According to HSE06 hybrid DFT, H interstitial near SiO₂ on polar-face 4H-SiC (4.7 Å into the 4H-SiC from interface 2, the C face, (000-1), of 4H-SiC against SiO2, bonded to 1 C + 1 Si at charge +1, bonded to 3 Si at charge -1) (remark: one site in one model; a metastable level; this method missed its lab check) has a (0/-1) charge transition level above the VBM of amorphous SiO₂ of 3.65 eV and a conduction band minimum of amorphous SiO₂ minus the (0/-1) charge transition level of 3.82 eV.